Within ωB97M-V//r²SCAN+rVV10, Zr(NMe2)4 adsorbed on Si(100)-(2×1), with one F on each dimer atom (molecularly adsorbed at 0.85 per nm²) (remark: not checked against measurements; at best metastable, as a reacted form is lower in r2SCAN+rVV10) is found to have an adsorption energy, defined as E(adsorbate/surface) − E(surface) − E(free adsorbate) of -1.68 eV.
Within HSE06-D3//r²SCAN+rVV10, hydrogen atom adsorbed on the clean (111) facet of Cu2O (areal density of adsorbates: 0.81 nm⁻²) (remark: not checked against measurements; distant slab atoms move, so it may depend on the cell's size; the surface is metastable, as it has a lower form) is found to have an adsorption energy, defined as E(adsorbate/surface) − E(surface) − E(free adsorbate) of -2.09 eV and an adsorption energy E_ads, with ½ E(H2) as the adsorbate reference of 0.18 eV.
Within rev-vdW-DF2//r²SCAN+rVV10, aniline adsorbed on amorphous SiO2 with 4.1 OH per nm² (molecularly adsorbed at 0.69 per nm²) (remark: the same calculation in r2SCAN+rVV10 missed its lab check; one small patch, and a learned potential made the glass; the surface is metastable, as it has a lower form) is found to have an adsorption energy, defined as E(adsorbate/surface) − E(surface) − E(free adsorbate) of -1.03 eV.
Within rev-vdW-DF2, atomic I adsorbed on Si-terminated CoSi2(111) precovered with 6.3 I per nm² (1.12 nm² cell) (remark: this method missed its lab check on clean surfaces) is found to have an energy of adsorption (negative = exothermic) of -1.90 eV and a change in adsorption energy relative to the clean surface (positive = weaker binding) of 0.61 eV.